Simulation summary

* TaNbO5 (space group Pmn21), (100) surface, 9.6 Å film: HSE06@PBE E_vac − E_VBM 7.43 eV
* Sc₆GaN₇ (space group Immm): DFT (PBEsol) a-axis lattice constant 3.142 angstrom, b-axis lattice constant 4.467 angstrom, cell parameter along the c axis 21.89 angstrom
* Sb₄SSe₃Te₂ (space group Cm): r2SCAN+rVV10 calculated minimum direct band gap 0.602 eV
* IrO2 (space group P42/mnm), neutral O vacancy, 24-atom cell: DFT (PBE) avg. 1NN radial relaxation around the defect (+ outward, − inward) -0.132 angstrom, max. displacement of host atoms 0.210 angstrom
* RbYS₂ (space group R-3m), (11-20) face, thickness t = 4.1 Å: DFT (PBE) surface energy γ 0.41 J/m^2
* ordered Si₁.₅Ge₀.₅C (space group Cc), (0 1 0) face, thickness t = 10.1 Å: rSCAN (remark: doubtful: it includes the strain energy of another functional's geometry) surface energy γ 1.49 J/m^2
* NaMgAs (space group P4/nmm), (0 0 1) face, thickness t = 14.2 Å: rev-vdW-DF2 E_vac − E_VBM 3.23 eV
* In₂Ga₃AlP₆ (space group Cm), silicon replacing phosphorus (site 6 of 6), 8.33% Si doping: PW91 calculated largest Eg near the Fermi energy 1.024 eV, calculated energy separation between the highest filled and lowest empty states 0.000 eV
* TiSnS4 (space group P2/m): PBE+D3(BJ) V/N 20.4 Å3/atom
* GeSi₂C₂Sn (space group P3m1): r2SCAN meta-GGA mean density of states in a window of roughly ±0.4 eV centred on EF 0.092 states/eV per atom
* CuPt-ordered In2PAs (space group R3m), neutral In vacancy (next to 1 As and 3 P), 28-atom cell: DFT (PBE) avg. 1NN radial relaxation around the defect (+ outward, − inward) -0.200 angstrom, max. displacement of host atoms 0.342 angstrom
* BiSbSeTe2 (space group R3m): PET-MAD-S 1.6+D3(BJ) (machine-learned potential) lowest zone-center optical phonon frequency (negative if imaginary) 40.18 cm⁻¹
* LiAg₃ (space group I4/mmm), (1 0 0) face, thickness t = 5.9 Å: DFT-LDA (remark: doubtful) mean density of states in a window of roughly ±0.2 eV centred on EF 0.366 states/eV per atom
* L12 TiPt₃, (1 1 1) face, thickness t = 13.5 Å: DFT (PBEsol) mean density of states in a window of roughly ±0.2 eV centred on EF 0.400 states/eV per atom
* TaNbW₂As₈ (space group Cm): r2SCAN meta-GGA V/N 17.6 Å3/atom
* NbWIr2O8 (space group Cmmm), neutral Ir vacancy, 24-atom cell: r2SCAN meta-GGA (remark: doubtful) mean density of states in a window of roughly ±0.4 eV centred on EF 0.353 states/eV per atom